DFT results

* tetragonal AlScN2 (space group P4/mmm, #123): MACE-MPA-0 (machine-learned potential) volume per atom 10.2 Å³ per atom